DFT results

GeSn3O8 in C2/m | DFT-PBEsol | average distance from the Ge site to its 6 nearest neighbors: 1.927 angstrom
Ge4S3Se in C2/m | DFT (r2SCAN) | average distance from the Ge site to its 6 nearest neighbors: 2.724 angstrom
GeSe2O6 in P21/c | DFT-PBE | average distance from the Ge site to its 6 nearest neighbors: 1.922 angstrom
Mg4GeSiO8 in C2/m | DFT-PBE | average distance from the Ge site to its 6 nearest neighbors: 1.949 angstrom
GeSn3S5Se3 in Pm | PBE+D3(BJ) | average distance from the Ge site to its 6 nearest neighbors: 2.504 angstrom
Ge4S5Te3 in Cm | DFT-PBEsol | average distance from the Ge site to its 6 nearest neighbors: 2.608 angstrom
Hf2ZrGeO8 in P2 | DFT-PBE | average distance from the Ge site to its 6 nearest neighbors: 1.953 angstrom
GeSi2O6 in C2/c | DFT (r2SCAN) | average distance from the Ge site to its 6 nearest neighbors: 1.909 angstrom
GeSn2S3Se3 in Cm | r²SCAN+rVV10 | average distance from the Ge site to its 6 nearest neighbors: 2.521 angstrom